Hf3SnO8 (Immm) by r²SCAN -> lowest zone-centre optic mode frequency (negative when imaginary) 64.99 cm-1, ⟨ε$_{∞}$⟩ 4.278, n$_{avg}$ (long-wavelength limit, mean over directions) 2.068
In$_{2}$O (indium(I) oxide) (Pn-3m, #224) by GGA-PBE -> lowest zone-centre optic mode frequency (negative when imaginary) -88.44 cm-1
Co$_{4}$NiSi$_{10}$ (R-3m, #166) by PET-OMat-S (machine-learned potential) -> lowest zone-centre optic mode frequency (negative when imaginary) 71.98 cm-1
HfPdSiW (Pmmm, #47), under 5 GPa by SevenNet-l3i5 (machine-learned potential) (remark: doubtful: it relaxed to a cell whose proportions differ from the given one's by over 8%) -> lowest zone-centre optic mode frequency (negative when imaginary) 82.27 cm-1
Ni$_{3}$Ta (Fm-3m, #225) by GGA-PBEsol -> lowest zone-centre optic mode frequency (negative when imaginary) 153.1 cm-1
HfO$_{4}$Sn (Cmmm, #65), +1.2% uniaxial deformation along [100] by PET-OMAD-S (machine-learned potential) -> lowest zone-centre optic mode frequency (negative when imaginary) 42.84 cm-1
N$_{5}$Ti$_{3}$V$_{2}$ (R-3m, #166) by PET-OMAD-S (machine-learned potential) -> lowest zone-centre optic mode frequency (negative when imaginary) 133.5 cm-1
Al$_{2}$Cd$_{3}$O$_{8}$Si (Cm, #8) by SevenNet-0 (machine-learned potential) -> lowest zone-centre optic mode frequency (negative when imaginary) -260.8 cm-1
AlGaN$_{2}$ (R3m, #160) by PET-MAD-S 1.6 (machine-learned potential) -> lowest zone-centre optic mode frequency (negative when imaginary) 186.7 cm-1
BrClK$_{2}$ (R-3m, #166), (0001)-plane biaxial strain: +0.75% by GGA-PBEsol -> lowest zone-centre optic mode frequency (negative when imaginary) 86.03 cm-1
B$_{2}$NP (R3m, #160), +0.8% uniaxial deformation along [0001] by PET-MAD-S 1.6 (machine-learned potential) -> lowest zone-centre optic mode frequency (negative when imaginary) 310.1 cm-1
GePdV (P4/nmm, #129) by PET-OMAD-S (machine-learned potential) -> lowest zone-centre optic mode frequency (negative when imaginary) 81.47 cm-1
CuPt-ordered As$_{2}$GaIn, (0001)-plane biaxial strain: +3.6% by PET-OMat-S (machine-learned potential) -> lowest zone-centre optic mode frequency (negative when imaginary) 45.67 cm-1
HfS$_{2}$Se$_{6}$Zr$_{3}$ (Pm, #6) by SevenNet-0+D3(BJ) (machine-learned potential) -> lowest zone-centre optic mode frequency (negative when imaginary) 24.18 cm-1
GeSi (Pmma, #51) by PET-MAD-S 1.6 (machine-learned potential) -> lowest zone-centre optic mode frequency (negative when imaginary) 111.1 cm-1
C$_{2}$TiV (P4/mmm, #123) by PET-OMat-S (machine-learned potential) -> lowest zone-centre optic mode frequency (negative when imaginary) 291.9 cm-1